Ag3Cu2In in #187, neutral point defect Cu_In, 24-site supercell / PBE / average displacement of first-nearest-neighbor atoms away from the defect site: -0.079 Å / maximum host-atom displacement Δr_max: 0.186 Å
Be4TeO7 in #216, neutral point defect V_O (4-fold site), 48-site supercell / PBE / average displacement of first-nearest-neighbor atoms away from the defect site: -0.029 Å / maximum host-atom displacement Δr_max: 0.029 Å
TaMoN2 in #164, neutral point defect Ta_Mo, 36-site supercell / PBEsol / average displacement of first-nearest-neighbor atoms away from the defect site: -0.002 Å / maximum host-atom displacement Δr_max: 0.034 Å
ScGaN2 in Cm, neutral Sc-on-Ga antisite, under +1% of biaxial strain in the (11-20) plane, 32-atom cell / PBE / average displacement of first-nearest-neighbor atoms away from the defect site: 0.093 Å / maximum host-atom displacement Δr_max: 0.124 Å
Cu2Ga2S3Se in C2, neutral Cu-on-Ga antisite, 32-atom cell / PBEsol / average displacement of first-nearest-neighbor atoms away from the defect site: -0.054 Å / maximum host-atom displacement Δr_max: 0.098 Å
InGa3Te2Se2 in P3m1, neutral Se vacancy (site 2 of 2), 32-atom cell / PBE+D3(BJ) (remark: doubtful: the cell, or its vacuum, may be too small for this result) / average displacement of first-nearest-neighbor atoms away from the defect site: 0.765 Å / maximum host-atom displacement Δr_max: 0.785 Å
ordered AlTa0.5Nb0.5O4 in #8, neutral point defect V_O (site 4 of 8), 36-site supercell / PBEsol / average displacement of first-nearest-neighbor atoms away from the defect site: -0.036 Å / maximum host-atom displacement Δr_max: 0.122 Å
ordered ZnGe0.5Si0.5N2 in #7, neutral point defect Si_Ge, 32-site supercell / PBE / average displacement of first-nearest-neighbor atoms away from the defect site: -0.100 Å / maximum host-atom displacement Δr_max: 0.108 Å
CaBe2As2 in #164, neutral point defect V_As, 45-site supercell / r2SCAN / average displacement of first-nearest-neighbor atoms away from the defect site: 0.038 Å / maximum host-atom displacement Δr_max: 0.250 Å
Ge2BiSb3Te8 in #6, neutral point defect V_Te (site 6 of 8), 28-site supercell / rev-vdW-DF2 / average displacement of first-nearest-neighbor atoms away from the defect site: -0.153 Å / maximum host-atom displacement Δr_max: 0.357 Å
ordered Ge0.25Si0.75O2 in #65, neutral point defect V_Si (site 1 of 2), 24-site supercell / r2SCAN / average displacement of first-nearest-neighbor atoms away from the defect site: 0.123 Å / maximum host-atom displacement Δr_max: 0.166 Å
ordered Mg0.5Cd0.5Te in #156, neutral point defect V_Cd, 36-site supercell / r2SCAN / average displacement of first-nearest-neighbor atoms away from the defect site: -0.149 Å / maximum host-atom displacement Δr_max: 0.158 Å
ordered Sr0.5Ca0.5F2 in #123, neutral point defect V_Ca, 48-site supercell / PBEsol / average displacement of first-nearest-neighbor atoms away from the defect site: 0.256 Å / maximum host-atom displacement Δr_max: 0.267 Å
inverse perovskite Sr3PbO, neutral point defect V_O, 40-site supercell / PBEsol / average displacement of first-nearest-neighbor atoms away from the defect site: 0.082 Å / maximum host-atom displacement Δr_max: 0.082 Å
Li2CdSiO4 in C2/m, neutral Li vacancy, under -2.4% of biaxial strain in the (001) plane (on the ordered crystal's own axes), 24-atom cell / PBEsol / average displacement of first-nearest-neighbor atoms away from the defect site: 0.042 Å / maximum host-atom displacement Δr_max: 0.229 Å
TiNbAl6 in #12, neutral point defect V_Al (next to 8 Al, 2 Nb and 2 Ti), 24-site supercell / LDA / average displacement of first-nearest-neighbor atoms away from the defect site: -0.017 Å / maximum host-atom displacement Δr_max: 0.077 Å